Li4H4SeSO10 (P1) by r2SCAN+D4 => Li$_{2}$H$_{2}$SeO$_{5}$–Li$_{2}$H$_{2}$SO$_{5}$ mixing energy (P21 endmembers as reference) 0.750 meV atom⁻¹